DFT results

With DFT-PBEsol, we obtain for layered hexagonal phase of GaN containing zinc at 16.7% and niobium at 8.33% of the cation sites, constrained to stay flat (stress-free, one quasi-random Ga36Zn8Nb4N48 cell) (remark: not checked against measurements) a lattice parameter a of 3.346 Å and a cell length c of 4.692 Å.
With r2SCAN+rVV10, we obtain for Ruddlesden-Popper-type Sr3Ti2O7 with 1 La and 1 Al substituting for Sr and Ti, respectively, per 2 formula units (lowest arrangement found, stress-free, space group Amm2, the ideal Ruddlesden-Popper cell's axes a ≤ b) (remark: not checked against measurements) a lattice parameter a of 3.856 Å, a cell length b of 3.856 Å, a unit-cell dimension c of 20.232 Å, a volume per f.u. of 150.45 Å3, a mean octahedron–anion–octahedron bond angle of 179.0 degrees and a maximum deviation of the cell angles from 90° of 0.1 degrees.
Calculations on L12 ZrIr3 with RPBE yield a lattice parameter a of 3.996 Å. Measurements on it find a = 3.94 Å (L1_2).
Calculations on ZrO2:Ti (Pca2₁, Ti on 6.25% of cation sites) ((001) film at 0% biaxial strain, one quasi-random Zr30Ti2O64 cell) with DFT-PBEsol (remark: not checked against measurements) yield a lattice parameter a of 5.249 Å, a b-axis length of 5.030 Å and a cell length c of 5.056 Å.
With r2SCAN+rVV10, we obtain for yttrium-doped wurtzite AlN (33.3% of cation sites) ((0001) film at +2% biaxial strain, one quasi-random Al32Y16N48 cell) (remark: not checked against measurements) a lattice parameter a of 3.413 Å and a cell length c of 5.059 Å.
With r2SCAN+rVV10, we obtain for perovskite (SrTiO3)_8 containing 4 substitutional Ca at Sr positions (one quasi-random cell, (110) film at +2% biaxial strain, space group P1, pseudocubic axes a ≤ b) (remark: not checked against measurements; for one orientation of the dopants) a lattice parameter a of 3.848 Å, a cell length b of 3.923 Å, a unit-cell dimension c of 3.945 Å and a volume per f.u. of 59.53 Å3.
Calculations on antimony-doped wurtzite GaN (16.7% of cation sites) (stress-free, one quasi-random Ga40Sb8N48 cell) with DFT-PBEsol (remark: not checked against measurements) yield a lattice parameter a of 3.260 Å and a cell length c of 5.274 Å.
With DFT-PBEsol, we obtain for Al0.67Sc0.33N in the flat-layer P6_3/mmc-type hexagonal structure (planarity imposed), 4.17% of cation sites occupied by B (stress-free, one quasi-random Al30Sc16B2N48 cell) (remark: not checked against measurements) a lattice parameter a of 3.406 Å and a cell length c of 4.321 Å.
With DFT-PBEsol, we obtain for Sr-doped anatase TiO2 with 1 Sr on the Ti sublattice and 2 H at interstitial sites per 8 f.u. (lowest arrangement found, stress-free, space group P2, the ideal anatase cell's axes a ≤ b) (remark: not checked against measurements) a lattice parameter a of 3.748 Å, a cell length b of 3.748 Å, a unit-cell dimension c of 10.649 Å, a volume per f.u. of 37.38 Å3 and a maximum deviation of the cell angles from 90° of 1.1 degrees.
With DFT (LDA), we obtain for rutile TiO2 with 1 Bi for Ti and 1 F for O in 8 formula units (lowest arrangement found, stress-free, space group Cm, the ideal rutile cell's axes a ≤ b) (remark: not checked against measurements) a lattice parameter a of 4.713 Å, a cell length b of 4.713 Å, a unit-cell dimension c of 2.997 Å, a volume per f.u. of 33.22 Å3 and a maximum deviation of the cell angles from 90° of 3.8 degrees.
Calculations on Si,C-codoped wurtzite Al0.67Sc0.33N with 8.33% of the cation sites occupied by Si and 8.33% of the anion sites by C (stress-free, one quasi-random Al28Sc16Si4C4N44 cell) with DFT-PBEsol (remark: not checked against measurements) yield a lattice parameter a of 3.275 Å and a cell length c of 4.931 Å.
With hybrid DFT (HSE06), we obtain for scandium-doped wurtzite AlN (16.7% of cation sites) (stress-free, one quasi-random Al40Sc8N48 cell) a lattice parameter a of 3.182 Å and a cell length c of 4.993 Å.
With DFT (LDA), we obtain for wurtzite GaN with Ca on 4.17% of the cation sites and Si on 4.17% of the cation sites (stress-free, one quasi-random Ga44Ca2Si2N48 cell) (remark: not checked against measurements) a lattice parameter a of 3.164 Å and a cell length c of 5.153 Å.
With DFT (r2SCAN), we obtain for polar o-Hf0.5Zr0.5O2 co-doped on the cation sublattice with Sc (6.25%) and Ta (6.25%) (stress-free, one quasi-random Hf14Zr14Sc2Ta2O64 cell) (remark: not checked against measurements) a lattice parameter a of 5.257 Å, a b-axis length of 5.036 Å and a cell length c of 5.068 Å.
Calculations on cubic rocksalt (B1) GaN with 12.5% scandium substitution on the cation sublattice (stress-free, one quasi-random Ga42Sc6N48 cell) with DFT (r2SCAN) yield a lattice parameter a of 4.259 Å.
Calculations on wurtzite-structure AlN containing 12.5 at.% gallium and 12.5 at.% lanthanum relative to total cations (stress-free, one quasi-random Al36Ga6La6N48 cell) with r2SCAN+rVV10 (remark: not checked against measurements) yield a lattice parameter a of 3.217 Å and a cell length c of 5.162 Å.